Calculated properties

* WSe3 (space group P-421m): r2SCAN+rVV10 (remark: doubtful: it includes the strain energy of another functional's geometry) structural energy difference relative to the P4/mbm form 233.3 meV atom⁻¹
* LaFeO3 (space group Imma): LAK (remark: doubtful: it includes the strain energy of another functional's geometry) structural energy difference relative to the P4/mbm form -36.63 meV atom⁻¹